First-principles data

Task: estimate the hybrid DFT (HSE06) result for a (110) slab of V5Mo3 in P4/mmm (8.5 Å film).
Answer: E_vac − E_F 4.73 eV

Q: What does optB88-vdW give for a neutral platinum antisite on the niobium site (site 2 of 2) in a sheet of PtSnNb2S8 (36-atom cell)?
A: The E_vac − E_F is 5.85 eV.

Q: What does DFT (LDA) give for a neutral vacant germanium site in Mn6BGe2 in P31m (27-atom cell, from the pure elements) (remark: doubtful: it includes the strain energy of another functional's geometry)?
A: The defect formation energy is 3.72 eV.

Task: estimate the HISS result for the (110) surface of K2NaRhF6 in Fm-3m (8.9 Å film).
Answer: calculated band gap 5.39 eV

Q: What does r²SCAN+D3(BJ) give for a hafnium dopant on a zirconium site (site 2 of 2) in Zr2WMoS8 in Pm (1 in 8)?
A: The substitutional energy is 0.08 eV.

Q: What does DFT-PBEsol give for a neutral N interstitial in Hf2N in Pnnm (24-atom cell, N-rich)?
A: The defect formation energy is -3.24 eV.

Q: What does DFT (LDA) give for Ba4Ir2O9 in P-3m1?
A: The calculated band gap is 0.00 eV.

Task: estimate the DFT (r2SCAN) result for a tantalum dopant on a titanium site in TiMn2Ge in Fm-3m (1 in 8) (remark: doubtful).
Answer: lattice parameter along the a axis 6.082 Å, mean dopant–neighbour distance over the 8 closest atoms 2.637 Å and relative variation of the volume per atom 0.577 %

Task: estimate the DFT (LDA) result for a (001) slab of cubic Zr2C (9.3 Å film) (remark: doubtful: it includes the strain energy of another functional's geometry).
Answer: surface energy per unit area 2.13 J/m2

Task: estimate the DFT-PBEsol result for a neutral vacant niobium site in a sheet of NbSn2S6 (36-atom cell, from the pure elements).
Answer: defect formation energy 7.28 eV

Q: What does DFT-PBEsol give for Nb3CoBi in P21/m?
A: The density of electronic states g(E) within roughly 0.4 eV on either side of the Fermi level is 0.794 states/eV per atom, the G_VRH is 56.33 GPa, the modulus of elasticity (Hill average) is 149.8 GPa, the Poisson's ratio (Voigt–Reuss–Hill average) is 0.330, the polycrystalline longitudinal elastic wave velocity v_l is 4.704 km/s and the aggregate shear-wave velocity V_S is 2.372 km/s.

Task: estimate the DFT-PBEsol result for a (110) slab of BaZn2 in Imma (10.5 Å film).
Answer: E_vac − E_F 2.78 eV

Task: estimate the DFT (r2SCAN) result for CoAl2 in Fm-3m.
Answer: volume per atom 14.7 Å^3/atom

Task: estimate the DFT (LDA) result for a cadmium dopant on a gallium site (4-fold site) in Ca2Ga2O5 in Ima2 (25% Cd) (remark: doubtful: the moment doesn't fit the electron count, so bands are partly filled on this k-mesh).
Answer: total magnetization of the cell 0.625 Bohr magnetons and largest local spin magnetic moment μ_spin 0.155 Bohr magnetons

Q: What does hybrid DFT (HSE06) give for a thin film exposing the (100) face of YFe4Ge2 (about 7 Å thick, with Sn for the outermost Ge) (remark: doubtful)?
A: The E_vac − E_F is 4.66 eV.

Task: estimate the hybrid DFT (HSE06) result for La3NOS2 in C2/m.
Answer: lattice parameter along the a axis 15.85 Å, unit-cell edge length b 4.076 Å, c 10.05 Å, density 5.276 g/cm3, ⟨d_NN⟩ 2.499 Å and β angle of the conventional unit cell 98.02 °

Q: What does DFT (r2SCAN) give for CsRbNa4Ag6P4 in P2/m?
A: The hole effective mass (harmonic mean over directions) is 0.299 m_e and the enthalpy of mixing ΔH_mix from the R-3m end members RbNa2Ag3P2 and CsNa2Ag3P2 is 0.848 meV per atom.

Task: estimate the MVS result for La3YBi4 in Cmmm.
Answer: density of electronic states g(E) within roughly 0.4 eV on either side of the Fermi level 0.085 states/eV per atom

Task: estimate the DFT-PBEsol result for a neutral vacant molybdenum site (next to 10 Mo and 4 Ta) in TaMo2 in P4/mmm (24-atom cell).
Answer: density of electronic states g(E) within roughly 0.4 eV on either side of the Fermi level 0.686 states/eV per atom

Task: estimate the hybrid DFT (HSE06) result for a (100) slab of CaCo2SiP in I4mm (3.8 Å film).
Answer: E_vac − E_F 4.02 eV

Q: What does SevenNet-0 (machine-learned potential) give for CsRb3Cd4O2Se4 in P1?
A: The G_VRH is 9.71 GPa, the modulus of elasticity (Hill average) is 25.06 GPa, the maximum zone-centre phonon frequency ω_max of the modelled cell is 476.6 cm⁻¹, the enthalpy of mixing ΔH_mix from the C2/m end members Cs2Cd2OSe2 and Rb2Cd2OSe2 is 1.591 meV per atom, the Poisson's ratio (Voigt–Reuss–Hill average) is 0.290 and the polycrystalline longitudinal elastic wave velocity v_l is 2.629 km/s.

Q: What does DFT (r2SCAN) give for a neutral vacant indium site (site 1 of 2) in CrAu12In3 in P4/mmm (32-atom cell) (remark: doubtful)?
A: The total magnetization of the cell is 8.602 Bohr magnetons.

Q: What does r²SCAN+SOC give for a neutral Sb-on-Ga antisite (site 1 of 3) in InGa3Al2Sb6 in C2 (36-atom cell, from the pure elements) (remark: doubtful: it includes the strain energy of another functional's geometry)?
A: The defect formation energy is 1.94 eV.

Q: What does DFT (r2SCAN) give for H substituting for O (site 2 of 3) in Ti8CO4 in P-4m2 (1 in 8) (remark: doubtful: the average over energy may be far from the value at the Fermi level itself, and can even change the other way)?
A: The density of electronic states g(E) within roughly 0.4 eV on either side of the Fermi level is 0.642 states/eV per atom.